compound & space group & system & theory & remark & result \\
\hline
amorphous SiO$_{2}$ surface bearing 4.1 OH groups per nm² & - & HfCl4 adsorbed on a full inhibitor layer of benzotriazole (bound by benzotriazole + OH* → C6H4N3* + H2O; 2.1 per nm²), 1.45 nm² supercell & transition-state theory on r2SCAN+rVV10 & not checked against measurements; one patch of a glass that a learned potential made; the slab has a lower form; with estimated vibrations & activation energy for molecular desorption from the Arrhenius equation at 250 °C 1.14 eV; lg(A/s⁻¹) for desorption of the undissociated molecule, T = 250 °C 17.3; log10 of the molecular desorption rate constant in s⁻¹ at 150 °C 3.7; log10 of the molecular desorption rate constant in s⁻¹ at 250 °C 6.3; log10 of the molecular desorption rate constant in s⁻¹ at 350 °C 8.1 \\
amorphous InGaZnO4 & - & Zn atom (bonded to 4 O; to 5 O without the defect; 2.14 Å from the defect) at an O vacancy (charge +2; the missing O was bonded to 2 In and 1 Zn; nearest metals Zn at 2.1 Å, In at 2.2 Å, In at 2.4 Å, Ga at 3.1 Å and Ga at 3.4 Å) & r2SCAN meta-GGA & not checked against measurements; a learned potential made the glass; without the cell's charged background, about 0.2 eV higher per unit of positive charge; with the core hole its sign may differ & Zn 1s binding energy shift in the initial-state approximation, relative to the Zn mean in the pristine film 0.23 eV; Zn 1s BE shift (initial state only, same atom, defective minus pristine) 0.67 eV \\
aqueous cleavage of the Si-N bond of Si(OH)3-NHSiH3 (a cluster model of silicon nitride) by HO2⁻ (keeping its O-O bond) & - & 3 added explicit waters, c(etchant) = 1 mol/L, along the associative path & r2SCAN-D4/SMD//B3LYP-D4 & this method missed its lab check; ωB97M-V's Si-N barriers are far below those from measured etch rates & Gibbs free energy of activation ΔG‡ at 25 °C for the greatest climb from the reactants or any previously reached minimum 45.4 kJ/mol; log10 of the reaction rate per bond in 1/s from the Eyring equation at 25 °C with 1 M etchant 4.8 \\
monoclinic ZrO$_{2}$ & - & N incorporated on the O sublattice (NO), 4e site, 3 Zr + 1 O neighbors, mean distance 2.21 Å & DD-RSH-CAM & a charge may not be stable; this method missed its lab check on levels & full width at half maximum of the emission band at 300 K for electron capture at charge 0 0.69 eV \\
normal spinel Al$_{2}$MgO$_{4}$ & - & interstitial Cr (Cr$_{i}$), under the most favourable growth conditions for the dopant, Δμ_Cr = 0 eV relative to the elemental phase & r2SCAN with HSE06 band edges & a lower state may be missing; an unsure finite-size correction; not checked against measurements & ΔE$_{f}$(q = +4) with the Fermi energy at the VBM -7.43 eV; ΔE$_{f}$(q = +3) with the Fermi energy at the VBM -6.95 eV; defect formation energy E^f for a mid-gap Fermi level 3.82 eV \\
8-formula-unit BaTiO$_{3}$ perovskite supercell with 6 Zr substituted for Ti & - & one quasi-random cell, stress-free, space group Cmc21, pseudocubic axes a ≤ b ≤ c & GGA-PBEsol & not checked against measurements; the cell is polar, so this may be a frozen ferroelectric's response; includes local shifts around the defects & point-charge polarization with formal ionic charges 8.3 μC cm⁻² \\
gas-phase dissociative electron attachment e⁻ + AlMe2(acac) → AlMe2 + acac⁻ & - & acac: acetylacetonato & B2GP-PLYP-D3(BJ)//ωB97X-D3(BJ) & not checked against measurements & thermodynamic threshold (T = 0 K) 3.20 eV \\
Pt_4 on Si(111):CH$_{3}$, one CH$_{3}$ per outermost Si atom & - & most favorable adsorption geometry found, cluster unreacted with the surface & GGA-PBEsol & the same calculation in r2SCAN+rVV10 missed its lab check; rests on an intact structure that is metastable against reacting with the surface; the program warned about an electronic state & E$_{bind}$ per atom, free-atom reference (positive = stable) 3.64 eV \\
a-In–Ga–Zn–O with cation ratio In:Ga:Zn = 1:4:1 & - & O atom (bonded to 3 Ga; 2.85 Å from the defect) at an O vacancy (charge +2; the missing O was bonded to 3 Ga; nearest metals Ga at 2.0 Å, Ga at 2.1 Å, Ga at 2.2 Å, Ga at 2.9 Å and Ga at 3.5 Å) & LAK on r2SCAN geometries & such values missed their lab check; a learned potential made the glass; includes a lasting rearrangement of the glass & oxygen-17 quadrupolar coupling C_Q 4.88 MHz \\
gas-phase dissociative electron attachment e⁻ + TiCp(NH2)2 → Ti(NH2)2 + Cp⁻ & - & - & ωB97M-V//ωB97X-D3(BJ) & not checked against measurements & thermodynamic threshold (T = 0 K) 2.43 eV \\
amorphous ternary oxide containing indium and gallium in a mole ratio of 1 to 1 & - & In atom (bonded to 6 O at 2.06 to 2.40 Å), sample 2, generated by quenching, no defect introduced & r2SCAN meta-GGA & such values missed their lab check, which had only other elements; a learned potential made the glass & indium-115 quadrupolar coupling C_Q 251 MHz; quadrupolar asymmetry parameter η$_{Q}$ 0.76 \\
ScAl7N8 & Cm & Fe on Sc's site, an ordered alloy, in the growth that favours it most, with chemical potentials relative to the elements of 0 eV for Fe and -3.33 eV for Sc & r2SCAN with HSE06 band edges & the host itself is unstable; the chemical potentials are unsure; not checked against measurements & ΔE$_{f}$(q = +2) with the Fermi energy at the VBM -1.86 eV; ΔE$_{f}$(q = +1) with the Fermi energy at the VBM -1.20 eV; ΔE$_{f}$(q = 0) with the Fermi energy at the VBM -0.01 eV; ΔE$_{f}$(q = -1) with the Fermi energy at the VBM 3.91 eV; ΔE$_{f}$(q = -2) with the Fermi energy at the VBM 9.52 eV; defect formation energy E^f for a mid-gap Fermi level -0.01 eV \\